At the r2SCAN-D4//ωB97X-D3(BJ) level, gaseous RuMe (name: methylruthenium) (remark: not checked against measurements) shows a vertical ionization potential of 7.51 eV, an electron affinity at the fixed neutral geometry of 0.76 eV, an EA (adiabatic) of 0.78 eV and a vertical photodetachment energy of the anion of 0.76 eV. At the CCSD(T)//ωB97X-D3(BJ) level, gaseous ReO(NH2) (name: amidooxorhenium) (remark: not checked against measurements) shows a vertical ionization potential of 7.92 eV, an adiabatic ionisation potential (AIP) of 7.93 eV and an electron affinity at the fixed neutral geometry of 1.22 eV. According to B2GP-PLYP-D3(BJ)//ωB97X-D3(BJ), gaseous TaCl3(OiPr) (name: trichloro(isopropoxo)tantalum) (remark: not checked against measurements) has a vertical ionization potential of 6.91 eV, an adiabatic ionisation potential (AIP) of 6.10 eV, an electron affinity at the fixed neutral geometry of 0.65 eV, an EA (adiabatic) of 1.43 eV and a vertical photodetachment energy of the anion of 2.22 eV. At the ωB97M-V//ωB97X-D3(BJ) level, gaseous Al(CH2tBu)Cl2 (name: dichloro(neopentyl)aluminium) shows a vertical ionization potential of 10.14 eV and an adiabatic ionisation potential (AIP) of 9.19 eV. According to ωB97M-V//ωB97X-D3(BJ), gaseous ReO2F3 (name: trifluorodioxorhenium) (remark: not checked against measurements) has a vertical ionization potential of 13.54 eV, an adiabatic ionisation potential (AIP) of 12.81 eV, an electron affinity at the fixed neutral geometry of 2.71 eV, an EA (adiabatic) of 3.21 eV and a vertical photodetachment energy of the anion of 3.87 eV. According to B2GP-PLYP-D3(BJ)//ωB97X-D3(BJ), gaseous Ag(PH3) (name: (phosphine)silver) (remark: not checked against measurements) has a vertical ionization potential of 5.88 eV, an adiabatic ionisation potential (AIP) of 5.80 eV, an electron affinity at the fixed neutral geometry of 0.53 eV, an adiabatic EA with the anion optimized to a complex of weakly interacting fragments of 1.09 eV and a VDE (fragmented anion, loosely held together) of 1.26 eV. At the ωB97M-V//ωB97X-D3(BJ) level, gaseous CH2FCF3 (name: 1,1,1,2-tetrafluoroethane) (remark: unsure, as CCSD(T) disagrees) shows a vertical ionization potential of 13.32 eV. At the r2SCAN-D4//ωB97X-D3(BJ) level, gaseous AlH(NCO) (name: hydrido(isocyanato)aluminium) (remark: not checked against measurements) shows a vertical ionization potential of 8.25 eV, an adiabatic ionisation potential (AIP) of 7.45 eV, an electron affinity at the fixed neutral geometry of 1.03 eV, an EA (adiabatic) of 1.42 eV and a vertical photodetachment energy of the anion of 1.78 eV. At the PBE0-D3(BJ)//ωB97X-D3(BJ) level, gaseous CoF (name: cobalt monofluoride) (remark: not checked against measurements; a ground state's spin is unsure) shows a vertical ionization potential of 8.70 eV, an adiabatic ionisation potential (AIP) of 8.63 eV, an electron affinity at the fixed neutral geometry of 1.44 eV and an EA (adiabatic) of 1.48 eV. At the r2SCAN-D4//ωB97X-D3(BJ) level, gaseous Ru(CO)3(CNMe) (name: tricarbonyl(methyl isocyanide)ruthenium) (remark: not checked against measurements) shows a vertical ionization potential of 7.66 eV, an adiabatic ionisation potential (AIP) of 6.90 eV, an electron affinity at the fixed neutral geometry of 0.93 eV, an EA (adiabatic) of 1.55 eV and a vertical photodetachment energy of the anion of 2.16 eV. At the ωB97M-V//ωB97X-D3(BJ) level, gaseous Mo(CO)4(N2) (name: tetracarbonyl(dinitrogen)molybdenum) (remark: far from the other functionals) shows a vertical ionization potential of 7.98 eV. According to B2GP-PLYP-D3(BJ)//ωB97X-D3(BJ), gaseous Si(SiCl3) (name: (trichlorosilyl)silicon) (remark: not checked against measurements) has a vertical ionization potential of 7.73 eV, an adiabatic ionisation energy to the rearranged cation of 7.33 eV, an electron affinity at the fixed neutral geometry of 1.21 eV, an EA (adiabatic) of 2.41 eV and a vertical photodetachment energy of the anion of 2.76 eV. According to ωB97M-V//ωB97X-D3(BJ), gaseous ZnMe(OEt) (name: ethoxo(methyl)zinc) (remark: not checked against measurements) has a vertical ionization potential of 9.27 eV and an adiabatic ionisation potential (AIP) of 8.87 eV. According to ωB97M-V//ωB97X-D3(BJ), gaseous Sn(NMe2) (name: (dimethylamido)tin) (remark: not checked against measurements) has a vertical ionization potential of 6.36 eV, an adiabatic ionisation potential (AIP) of 6.32 eV, an electron affinity at the fixed neutral geometry of 0.44 eV, an EA (adiabatic) of 0.63 eV and a vertical photodetachment energy of the anion of 0.82 eV. At the B2GP-PLYP-D3(BJ)//ωB97X-D3(BJ) level, gaseous SiCl3(NCO) (name: trichloro(isocyanato)silane) (remark: not checked against measurements) shows a vertical ionization potential of 11.77 eV, an adiabatic ionisation potential (AIP) of 11.24 eV, an EA (adiabatic) of 0.66 eV and a vertical photodetachment energy of the anion of 2.90 eV. At the CCSD(T)//ωB97X-D3(BJ) level, gaseous RhO3 (name: rhodium trioxide) (remark: not checked against measurements) shows a vertical ionization potential of 11.53 eV, an electron affinity at the fixed neutral geometry of 3.65 eV, an EA (adiabatic) of 3.80 eV and a vertical photodetachment energy of the anion of 3.93 eV. At the B2GP-PLYP-D3(BJ)//ωB97X-D3(BJ) level, gaseous BMe2Br (name: bromodimethylborane) shows a vertical ionization potential of 10.23 eV and an adiabatic ionisation potential (AIP) of 10.04 eV. According to CCSD(T)//ωB97X-D3(BJ), gaseous SiH3Ph (name: phenylsilane) (remark: not checked against measurements) has a vertical ionization potential of 9.38 eV and an adiabatic ionisation potential (AIP) of 9.11 eV. At the ωB97M-V//ωB97X-D3(BJ) level, gaseous RhCp (name: (cyclopentadienyl)rhodium) (remark: not checked against measurements) shows a vertical ionization potential of 6.71 eV, an adiabatic ionisation potential (AIP) of 6.57 eV, an electron affinity at the fixed neutral geometry of 0.44 eV, an EA (adiabatic) of 0.50 eV and a vertical photodetachment energy of the anion of 0.51 eV. According to ωB97M-V//ωB97X-D3(BJ), gaseous AsF (name: arsenic monofluoride) (remark: not checked against measurements) has a vertical ionization potential of 9.33 eV, an adiabatic ionisation potential (AIP) of 9.23 eV, an electron affinity at the fixed neutral geometry of 0.91 eV, an EA (adiabatic) of 1.03 eV and a vertical photodetachment energy of the anion of 1.11 eV. At the B2GP-PLYP-D3(BJ)//ωB97X-D3(BJ) level, gaseous FeF(CO)3 (name: tricarbonylfluoroiron) (remark: not checked against measurements; a ground state's spin is unsure; spin-contaminated) shows a vertical ionization potential of 8.17 eV, an adiabatic ionisation potential (AIP) of 7.56 eV, an electron affinity at the fixed neutral geometry of 1.36 eV and an EA (adiabatic) of 2.06 eV. At the r2SCAN-D4//ωB97X-D3(BJ) level, gaseous BiMe3 (name: trimethylbismuth) (remark: not checked against measurements) shows a vertical ionization potential of 8.26 eV. At the PBE0-D3(BJ)//ωB97X-D3(BJ) level, gaseous In(OH)3 (name: trihydroxoindium) (remark: not checked against measurements) shows a vertical ionization potential of 10.84 eV, an adiabatic ionisation potential (AIP) of 10.10 eV, an electron affinity at the fixed neutral geometry of 0.51 eV, an EA (adiabatic) of 1.31 eV and a vertical photodetachment energy of the anion of 2.46 eV. According to r2SCAN-D4//ωB97X-D3(BJ), gaseous In(iPr-fmd)2 (name: bis(N,N'-diisopropylformamidinato)indium) (remark: not checked against measurements) has a vertical ionization potential of 6.24 eV, an adiabatic ionisation potential (AIP) of 5.06 eV, an electron affinity at the fixed neutral geometry of 0.84 eV, an AEA (anion rearranges) of 1.85 eV and an anion vertical detachment energy (after anion rearrangement) of 2.75 eV.